DFT results

formula & symmetry & functional & bulk modulus B [GPa] \\
\hline
ScSbS3 & P21/m & r²SCAN+D4 & 34 \\